DFT results

With rev-vdW-DF2, we obtain for solid Cu(C5H2F7N2)2 (C5H2F7N2 has SMILES N=C(C(F)=C([NH-])C(F)(F)F)C(F)(F)F) (molecular crystal, space group P21/c, Z = 4 in the primitive cell) (remark: this method missed its lab check on differences between like compounds) a zero-point energy difference (gas − solid) of -2.6 kJ mol⁻¹.